DFT results

Within transition-state theory on rev-vdW-DF2//r2SCAN+rVV10 (no better than guessing on published processes), the initial uptake of dicarbonyl(cyclopentadienyl)cobalt after the inhibitor acetylacetone (enol) (100 Pa; a full layer wherever it stays) on clean Ru(0001) vs. methylated amorphous SiO2 as a proxy for SiOCH, with Si-CH3 and OH densities of 2.8 and 1.4 nm⁻² (precursor at 10 Pa) (remark: this method missed its lab check on sticking probabilities; first steps on ideal surfaces, not a film's selectivity; one patch of a glass that a learned potential made; the slab may have a lower form; this approach missed its lab check on selectivity; uptake on Ru(0001) may be too high) is found to have a base-10 logarithm of the uptake rate on Ru(0001) relative to SiOCH at 150 °C of 8.0, a base-10 logarithm of the uptake rate on Ru(0001) relative to SiOCH at 250 °C of 6.3 and a base-10 logarithm of the uptake rate on Ru(0001) relative to SiOCH at 350 °C of 5.2.